First-principles data

At the DFT-r2SCAN level, an ordered substitutional alloy with Rh occupying 1/16 of the Ru sites in ruthenium metal (space group P6_3/mmc) (charge-neutral Ru15Rh cell with P-6m2 symmetry, under [0001] uniaxial tensile stress, remaining stresses zero) shows a lateral strain ε_lat parallel to [2-1-10] at 1% axial extension of -0.2 %, a lateral strain ε_lat parallel to [2-1-10] at 2.5% axial extension of -0.5 %, a lateral strain ε_lat parallel to [2-1-10] at 5% axial extension of -1.0 %, a lateral strain ε_lat parallel to [2-1-10] at 7.5% axial extension of -1.3 %, a lateral strain ε_lat parallel to [2-1-10] at 8.8% axial extension of -1.5 % and a lateral strain ε_lat parallel to [2-1-10] at 10% axial extension of -1.8 %.

According to DFT-r2SCAN, scandium trialuminide (space group Pm-3m) (L12, [110] uniaxial compression, all other stresses zero) has a transverse strain along [001] at 12% compressive strain of 2.1 %, a transverse strain along [001] at 14% compressive strain of 2.5 % and a transverse strain along [001] at 16% compressive strain of 2.8 %.

According to DFT-r2SCAN, CuZn (space group Pm-3m) (in tension along [100], other stresses relaxed) has a transverse strain ε⊥ orthogonal to [010] and the load under an applied tensile strain of 1% of -0.5 %, a transverse strain ε⊥ orthogonal to [010] and the load under an applied tensile strain of 2.5% of -1.2 %, a transverse strain ε⊥ orthogonal to [010] and the load under an applied tensile strain of 3.1% of -1.4 %, a transverse strain ε⊥ orthogonal to [010] and the load under an applied tensile strain of 3.8% of -1.7 %, a transverse strain ε⊥ orthogonal to [010] and the load under an applied tensile strain of 4.4% of -2.0 % and a transverse strain ε⊥ orthogonal to [010] and the load under an applied tensile strain of 5% of -2.3 %.

According to DFT-r2SCAN, an ordered alloy with Sc on 1 of 16 W sites in W (space group Im-3m) (neutral W15Sc cell of symmetry Pm-3m, in tension along [100], other stresses relaxed) has a transverse strain ε⊥ orthogonal to [010] and the load under an applied tensile strain of 1% of -0.3 %, a transverse strain ε⊥ orthogonal to [010] and the load under an applied tensile strain of 2.5% of -0.7 %, a transverse strain ε⊥ orthogonal to [010] and the load under an applied tensile strain of 5% of -1.3 %, a transverse strain ε⊥ orthogonal to [010] and the load under an applied tensile strain of 7.5% of -2.0 %, a transverse strain ε⊥ orthogonal to [010] and the load under an applied tensile strain of 10% of -2.7 % and a transverse strain ε⊥ orthogonal to [010] and the load under an applied tensile strain of 12.5% of -3.4 %.

According to DFT-r2SCAN, titanium monoaluminide (space group P4/mmm) (L1₀, uniaxial compressive stress along [110], all other stress components zero) (remark: past the first instability in r2SCAN) has a lateral strain normal to both the load axis and [001] at 14% axial compression of 1.1 %, a lateral strain normal to both the load axis and [001] at 16% axial compression of 1.3 %, a lateral strain normal to both the load axis and [001] at 18% axial compression of 1.6 %, a lateral strain normal to both the load axis and [001] at 20% axial compression of 1.7 %, a lateral strain normal to both the load axis and [001] at 22% axial compression of 2.0 % and a lateral strain normal to both the load axis and [001] at 24% axial compression of 2.5 %.

At the DFT-r2SCAN level, BAs (space group F-43m) (in compression along [110], other stresses relaxed) shows a lateral strain normal to both the load axis and [001] at 22% axial compression of 10.1 %.

According to DFT-r2SCAN, germanium(IV) nitride (space group P6_3/m) (β-Si3N4 structure, uniaxial tensile stress along [10-10]) has a lateral strain ε_lat parallel to [0001] at 1% axial extension of -0.1 %, a lateral strain ε_lat parallel to [0001] at 2.5% axial extension of -0.3 %, a lateral strain ε_lat parallel to [0001] at 5% axial extension of -0.5 %, a lateral strain ε_lat parallel to [0001] at 7.5% axial extension of -0.7 %, a lateral strain ε_lat parallel to [0001] at 10% axial extension of -0.8 % and a lateral strain ε_lat parallel to [0001] at 12.5% axial extension of -1.0 %.

At the DFT-r2SCAN level, an ordered substitutional alloy with Cu occupying 1/16 of the Mo sites in molybdenum (space group Im-3m) (neutral Mo15Cu supercell, space group Pm-3m, uniaxial tension along [100], transverse stresses relaxed) shows a transverse strain ε⊥ orthogonal to [010] and the load under an applied tensile strain of 1% of -0.3 %, a transverse strain ε⊥ orthogonal to [010] and the load under an applied tensile strain of 2.5% of -0.7 %, a transverse strain ε⊥ orthogonal to [010] and the load under an applied tensile strain of 5% of -1.4 %, a transverse strain ε⊥ orthogonal to [010] and the load under an applied tensile strain of 7.5% of -2.1 %, a transverse strain ε⊥ orthogonal to [010] and the load under an applied tensile strain of 10% of -2.8 % and a transverse strain ε⊥ orthogonal to [010] and the load under an applied tensile strain of 11.2% of -3.2 %.

According to DFT-r2SCAN, an ordered substitutional alloy with Li occupying 1/16 of the Cu sites in copper (space group Fm-3m) (charge-neutral Cu15Li supercell (Im-3m) under uniaxial tensile stress along [110]) has a transverse strain ε⊥ orthogonal to [001] and the load under an applied tensile strain of 1% of 0.2 %, a transverse strain ε⊥ orthogonal to [001] and the load under an applied tensile strain of 2.5% of 0.4 %, a transverse strain ε⊥ orthogonal to [001] and the load under an applied tensile strain of 5% of 1.0 %, a transverse strain ε⊥ orthogonal to [001] and the load under an applied tensile strain of 6.2% of 1.3 %, a transverse strain ε⊥ orthogonal to [001] and the load under an applied tensile strain of 7.5% of 1.7 % and a transverse strain ε⊥ orthogonal to [001] and the load under an applied tensile strain of 8.1% of 2.0 %.

At the r2SCAN+rVV10 level, WS2 (space group P63/mmc) (2H polytype, in tension along [10-10], other stresses relaxed) shows a lateral strain ε_lat parallel to [-12-10] at 15% axial extension of -2.8 %, a lateral strain ε_lat parallel to [-12-10] at 17.5% axial extension of -3.2 %, a lateral strain ε_lat parallel to [-12-10] at 20% axial extension of -3.6 %, a lateral strain ε_lat parallel to [-12-10] at 22.5% axial extension of -3.9 %, a lateral strain ε_lat parallel to [-12-10] at 25% axial extension of -4.3 % and a lateral strain ε_lat parallel to [-12-10] at 27.5% axial extension of -4.6 %.

At the DFT-r2SCAN level, platinum dialuminide (space group Fm-3m) (CaF2-type, uniaxial tensile stress along [111] superimposed on a fixed hydrostatic pressure of 8 GPa, other stresses relaxed, stress and strain measured from the pressurized state) (remark: past the first instability in r2SCAN) shows a lateral strain ε_lat parallel to [1-10] at 22.5% axial extension of -7.8 %, a lateral strain ε_lat parallel to [1-10] at 25% axial extension of -8.3 %, a lateral strain ε_lat parallel to [1-10] at 27.5% axial extension of -8.8 %, a lateral strain ε_lat parallel to [1-10] at 30% axial extension of -9.3 %, a lateral strain ε_lat parallel to [1-10] at 32.5% axial extension of -9.7 % and a lateral strain ε_lat parallel to [1-10] at 35% axial extension of -10.2 %.

According to DFT-PBEsol, cobalt metal (space group Fm-3m) (stretched along [111], otherwise unconstrained) has a transverse strain ε⊥ orthogonal to [1-10] and the load under an applied tensile strain of 1% of -0.2 %, a transverse strain ε⊥ orthogonal to [1-10] and the load under an applied tensile strain of 2.5% of -0.5 %, a transverse strain ε⊥ orthogonal to [1-10] and the load under an applied tensile strain of 5% of -0.9 %, a transverse strain ε⊥ orthogonal to [1-10] and the load under an applied tensile strain of 7.5% of -1.3 % and a transverse strain ε⊥ orthogonal to [1-10] and the load under an applied tensile strain of 10% of -1.6 %.

According to DFT-r2SCAN, tantalum trialuminide (space group I4/mmm) (D022 lattice held at a constant hydrostatic pressure of 8 GPa and strained in tension along [100], other stresses relaxed, stress and strain counted from the state at pressure) (remark: past the first instability in r2SCAN) has a transverse strain ε⊥ orthogonal to [010] and the load under an applied tensile strain of 17.5% of 6.7 %.

According to DFT-r2SCAN, CdTe (space group F-43m) (in compression along [100], other stresses relaxed) has a transverse strain along [010] at 0.8% compressive strain of 0.3 %, a transverse strain along [010] at 2% compressive strain of 0.8 %, a transverse strain along [010] at 4% compressive strain of 1.7 %, a transverse strain along [010] at 6% compressive strain of 2.5 %, a transverse strain along [010] at 8% compressive strain of 3.4 % and a transverse strain along [010] at 10% compressive strain of 4.2 %.

At the DFT-r2SCAN level, gold (space group Fm-3m) (stretched along [111], otherwise unconstrained) (remark: past the first instability in r2SCAN) shows a lateral strain ε_lat parallel to [1-10] at 5% axial extension of -1.8 %.

At the DFT-r2SCAN level, an ordered substitutional alloy with Ge occupying 1/8 of the In sites in indium(III) phosphide (space group F-43m) (charge-neutral In7GeP8 cell with F-43m symmetry, under [111] uniaxial tensile stress, remaining stresses zero) shows a lateral strain ε_lat parallel to [1-10] at 15% axial extension of -2.7 %, a lateral strain ε_lat parallel to [1-10] at 17.5% axial extension of -2.8 % and a lateral strain ε_lat parallel to [1-10] at 20% axial extension of -2.8 %.